Simulation summary

When SrCd$_{2}$As$_{2}$ (#164) ([1$\bar{1}$00] axis strained uniaxially by +3%) is calculated with GW (G0W0@PBE), the computed smallest valence-to-conduction band gap at the same k-point is 0.568 eV.

We ran GW (G0W0@PBE) on ordered ZnS$_{0.5}$Se$_{0.5}$ (#156) and found that its computed smallest valence-to-conduction band gap at the same k-point is 2.445 eV.

When GaBO2Se (Ima2) is calculated with PBE+D3(BJ), the computed smallest valence-to-conduction band gap at the same k-point is 1.658 eV.

When AlInGa2O6 (P-3m1) (+0.5% biaxial strain in the (0001) plane) is calculated with PBEsol, the computed smallest valence-to-conduction band gap at the same k-point is 2.170 eV.